2H-tungsten diselenide, neutral W antisite on the Se site (W_Se), biaxial ε∥ = +0.5% on (0001), 24 atoms/cell by LDA → net μ_spin per cell 0.064 Bohr magnetons, highest spin moment of any atom 0.055 Bohr magnetons
lithium cuprate (Li2CuO2) [Immm], (010) slab, 3.7 Å thick layer by PBEsol → vacuum work function 2.81 eV
perovskite NaSbO3 [Pnma] by r2SCAN → calculated Eg^dir 2.065 eV [experimental value: NaSbO3 (ilmenite, R-3): band gap 3.6 eV]
D019 Fe3Ga by r2SCAN → D(E) averaged from about 0.2 eV below to about 0.2 eV above EF 0.503 states/eV per atom, spin polarization around the Fermi energy -34.68 %, highest spin moment of any atom 2.468 Bohr magnetons [experimental value: Fe3Ga (Fm-3m): ordered moment 1.5 μB (for Fe, 298 K, site A)]
HfTi3Si3Ge [Pm] by r2SCAN → lattice constant a 5.083 Å, cell parameter along the b axis 3.689 Å, c lattice constant 6.662 Å, mass per unit volume 6.367 g/cc, mean nearest-neighbour (NN) spacing 2.524 Å, β (conventional cell) 90.49 degrees
ditantalum silicide (Ta2Si) [I4/mcm], (101) slab, 7.7 Å thick layer by LDA → mean nearest-neighbour (NN) spacing 2.547 Å, film thickness t from the outermost nuclear positions 6.181 Å, separation of the closest pair of atoms 2.470 Å
CsCl-type LiAg [Pm-3m], (110) surface, 11.2 Å film by PBE → D(E) averaged from about 0.2 eV below to about 0.2 eV above EF 0.310 states/eV per atom
ordered Zr0.5Ti0.5Si [Pmn21], (100) slab, 5.5 Å thick layer by LDA → D(E) averaged from about 0.2 eV below to about 0.2 eV above EF 0.554 states/eV per atom
Ga2Se2Te [R-3m], sheet, number of layers: 1 by rev-vdW-DF2 → mean nearest-neighbour (NN) spacing 2.611 Å, separation of the outermost nuclei along the surface normal 6.556 Å, lattice constant a 3.791 Å
orthorhombic barium hydride, (100) slab, 13.3 Å thick layer by r2SCAN → calculated bandgap 3.25 eV
Lu3ScAu4Sn4 [P-43m] by PET-OMAD-S (machine-learned potential) → average volume per atom 23.3 Å3/atom
t-zirconia, (100) slab, 12.7 Å thick layer by revTPSS → ionization energy 5.52 eV
hafnium silicate (HfSiO4) [F-43m], B-for-Si substitution (B_Si), 1 of 4 replaced by PBE → ΔE_sub 4.14 eV
ordered Sn0.0625Si0.25Ge0.6875 [Pm] by r2SCAN+rVV10 → ΔEf 0.05 eV per atom
HfZrTi2Si4 [P-1], Ge substituting for Si (next to 1 Hf, 2 Si, 4 Ti and 2 Zr), 1 in 16 by r2SCAN → ΔE_sub 0.29 eV
PtCuAl3 [P3m1], (11-20) slab, 6.4 Å thick layer by PBE → specific surface energy 1.19 J/m^2